With HSE06 (partly with r²SCAN force constants) + T-matrix and Boltzmann transport, we obtain for a hydrogen interstitial defect (H$_{i}$) in 4H-silicon carbide (4H, q = -1, without phonon-carrier scattering, n$_{def}$ = 1×10²⁰ cm⁻³) (remark: the same calculation in r2SCAN missed its lab check on dopants that give free carriers; the defect's scattering is probably a little low) a mean phonon-defect scattering rate from the force-constant change alone (2 THz) of 0.12 ns⁻¹, a mean phonon-defect scattering rate from the force-constant change alone (3 THz) of 0.67 ns⁻¹, a mean phonon-defect scattering rate from the force-constant change alone (4 THz) of 2.6 ns⁻¹, a mean phonon-defect scattering rate from the force-constant change alone (6 THz) of 46 ns⁻¹, a mean phonon-defect scattering rate from the force-constant change alone (8 THz) of 130 ns⁻¹ and a mean phonon-defect scattering rate from the force-constant change alone (12 THz) of 47 ns⁻¹.